| Compound | Symmetry | Method | Result |
|---|---|---|---|
| CsPm(SeO4)2 | P-3 | r2SCAN meta-GGA | average atomic basin volume of cesium from Bader analysis 37.8 Å3; average atomic basin volume of promethium from Bader analysis 16.6 Å3; average atomic basin volume of selenium from Bader analysis 8.5 Å3; average atomic basin volume of oxygen from Bader analysis 19.0 Å3 |
| Ba2Ir2Si2B | C2/m | r2SCAN meta-GGA | average atomic basin volume of barium from Bader analysis 27.0 Å3; average atomic basin volume of iridium from Bader analysis 27.0 Å3; average atomic basin volume of silicon from Bader analysis 20.3 Å3; average atomic basin volume of boron from Bader analysis 11.2 Å3 |
| Li3Ru2O6 | C2/m | r2SCAN meta-GGA | average atomic basin volume of lithium from Bader analysis 2.9 Å3; average atomic basin volume of ruthenium from Bader analysis 10.1 Å3; average atomic basin volume of oxygen from Bader analysis 12.7 Å3 |
| Ba2Pd5B4 | C2/m | r2SCAN meta-GGA | average atomic basin volume of barium from Bader analysis 24.1 Å3; average atomic basin volume of palladium from Bader analysis 19.0 Å3; average atomic basin volume of boron from Bader analysis 9.3 Å3 |
| Na3PtGa3O8 | R-3m | r2SCAN meta-GGA | average atomic basin volume of sodium from Bader analysis 7.9 Å3; average atomic basin volume of platinum from Bader analysis 12.6 Å3; average atomic basin volume of gallium from Bader analysis 7.3 Å3; average atomic basin volume of oxygen from Bader analysis 13.5 Å3 |
| Sc5TiPd6 | Immm | r2SCAN meta-GGA | average atomic basin volume of scandium from Bader analysis 10.9 Å3; average atomic basin volume of titanium from Bader analysis 10.5 Å3; average atomic basin volume of palladium from Bader analysis 24.3 Å3 |
| AgSb5 | Cmmm | r2SCAN+rVV10 | average atomic basin volume of silver from Bader analysis 22.8 Å3; average atomic basin volume of antimony from Bader analysis 28.2 Å3 |
| CuH3IO6·H2O | P2_12_12_1 | r2SCAN+rVV10 | average atomic basin volume of copper from Bader analysis 9.5 Å3; average atomic basin volume of hydrogen from Bader analysis 1.5 Å3; average atomic basin volume of iodine from Bader analysis 8.6 Å3; average atomic basin volume of oxygen from Bader analysis 14.5 Å3 |